First-principles data

| compound | symmetry | functional | total magnetic moment per atom [μ_B/atom] |
|---|---|---|---|
| HfBrCl | P-3m1, no. 164 | HSE06+D3 | 0.00 |
| CuZnS2 | R3m, no. 160 | r2SCAN | 0.00 |
| weberite Cd2Sb2O7 | - | r2SCAN+rVV10 | 0.00 |
| RbPd5 | P6/mmm, no. 191 | PBE | 0.00 |
| UWO6 | P4 | r2SCAN+D4 | 0.00 |
| BiPO4 | I41/amd, no. 141 | r2SCAN | 0.00 |
| Ca2BiI | C2/m, no. 12 | r2SCAN+rVV10 | 0.00 |
| ZnPtV2O8 | Pmma, no. 51 | r2SCAN | 0.00 |